Simulation summary

r²SCAN+rVV10 gives Hf(NEtMe)4 adsorbed on amorphous SiO2 with 4.1 OH per nm² (coverage 0.69 per nm², intact) (remark: one small patch, and a learned potential made the glass; the surface is metastable, as it has a lower form; at best metastable, as a reacted form is lower in r2SCAN+rVV10) a deformation energy of the substrate of 2.80 eV, an energy cost of distorting the adsorbate from its free geometry to its adsorbed geometry of 1.25 eV, an interaction energy of adsorbate and substrate frozen in their adsorbed geometries of -5.57 eV and a non-local dispersion part of the adsorption energy of -0.96 eV.